Computed values

ωB97M-V//ωB97X-D3(BJ) gives the gas-phase dissociative ionization e⁻ + MoCpH → MoCp⁺ + H + 2 e⁻ (remark: not checked against measurements; a ground state's spin is unsure) a reaction threshold energy from thermochemistry at 0 K of 8.86 eV. PBE0-D3(BJ)//ωB97X-D3(BJ) predicts that dissociative electron ionisation of isolated RuCl2(NH2) (products: RuCl2, NH2⁺, 2 e⁻) (remark: not checked against measurements) has a reaction threshold energy from thermochemistry at 0 K of 13.27 eV. PBE0-D3(BJ)//ωB97X-D3(BJ) gives the gas-phase ion-pair formation e⁻ + InMe(iBu) → In(iBu)⁺ + CH3⁻ + e⁻ (remark: not checked against measurements) a reaction threshold energy from thermochemistry at 0 K of 7.92 eV. ωB97M-V//ωB97X-D3(BJ) predicts that dissociative electron ionisation of an isolated Si(SiH3)F2 molecule into SiF2⁺, neutral SiH3 and 2 outgoing electrons (remark: not checked against measurements) has a reaction threshold energy from thermochemistry at 0 K of 11.84 eV. r2SCAN-D4//ωB97X-D3(BJ) gives the gas-phase ion-pair formation e⁻ + AlCl2(OtBu) → AlCl(OtBu)⁺ (rearranged) + Cl⁻ + e⁻ (remark: not checked against measurements) a reaction threshold energy from thermochemistry at 0 K of 8.38 eV. ωB97M-V//ωB97X-D3(BJ) predicts that the gas-phase dissociative electron attachment e⁻ + CH2ClI → CH2I + Cl⁻ (remark: not checked against measurements) has a reaction threshold energy from thermochemistry at 0 K of -0.20 eV. r2SCAN-D4//ωB97X-D3(BJ) predicts that the gas-phase DEA channel Fe(CO)3(PH3) + e⁻ → Fe(CO)2(PH3)⁻ + CO (remark: not checked against measurements; the double hybrid and the other functionals disagree; a ground state's spin is unsure) has a reaction threshold energy from thermochemistry at 0 K of 0.54 eV. CCSD(T)//ωB97X-D3(BJ) predicts that the gas-phase dissociative ionization e⁻ + Al(vinyl)Cl → AlCl + C2H3⁺ + 2 e⁻ (remark: not checked against measurements) has a reaction threshold energy from thermochemistry at 0 K of 10.39 eV. PBE0-D3(BJ)//ωB97X-D3(BJ) gives the gas-phase dissociative ionization e⁻ + ZrCl3(NHMe) → ZrCl2(NHMe) + Cl⁺ + 2 e⁻ (remark: not checked against measurements) a reaction threshold energy from thermochemistry at 0 K of 17.93 eV. B2GP-PLYP-D3(BJ)//ωB97X-D3(BJ) gives the gas-phase reaction e + RuH2(CO) → RuH(CO) + H⁺ + 2e (remark: not checked against measurements) a reaction threshold energy from thermochemistry at 0 K of 16.45 eV. PBE0-D3(BJ)//ωB97X-D3(BJ) gives the gas-phase ion-pair formation e⁻ + GeCl2Br2 → GeCl2Br⁺ + Br⁻ + e⁻ (remark: not checked against measurements) a reaction threshold energy from thermochemistry at 0 K of 8.23 eV. r2SCAN-D4//ωB97X-D3(BJ) gives the gas-phase ion-pair formation e⁻ + (CF3)2CO → CF3C(O)CF2⁺ + F⁻ + e⁻ (parent molecule: hexafluoroacetone) (remark: not checked against measurements) a reaction threshold energy from thermochemistry at 0 K of 10.90 eV.